DFT results

Compound & System & Functional & Remark & Result \\
\hline
magnesium at the Σ9 (221)[1$\bar{1}$0] symmetric tilt grain boundary in fcc rhodium & 1 solute atom per 0.87 nm² & r2SCAN & this method missed its lab check & segregation energy from a substitutional site in bulk Rh (negative if bound) (most stable site) -0.18 eV \\
Ni at the Rh/SiO$_{2}$ coincidence phase boundary, (111) plane of Rh against the O-terminated (0001) plane of α-quartz SiO$_{2}$ & 1 solute per 0.81 nm², 13:4 surface unit cell match, twist angle 13.9°, SiO$_{2}$ strain -1.5% and -1.5% & r2SCAN & not checked against measurements; an idealized interface, with no sites tried inside the SiO2 & segregation energy from a substitutional site in bulk Rh (negative if bound) (most stable site) -1.14 eV \\
Ag at the coincidence interface of Rh(111) with Si-terminated 3C-SiC(111) & substituting on the most open Rh site, one solute atom per 0.75 nm², matched at 4:3 surface cells, rotated by 30°, SiC strained by 0.7% and 0.7% & r2SCAN & not checked against measurements; an idealized interface, with no sites tried inside the SiC & segregation energy from a substitutional site in bulk Rh (negative if bound) -0.21 eV \\
Co segregated to the coincidence interface between Rh(111) and Ti(0001) & one solute atom per 1.00 nm², with Ti strained 1.6% and 1.6% to fit a 16:13 surface-cell match at 13.9° rotation & RPBE & not checked against measurements; an idealized interface, with no sites tried inside the Ti; a lower structure may exist & segregation energy from a substitutional site in bulk Rh (negative if bound) (most stable site) -0.05 eV \\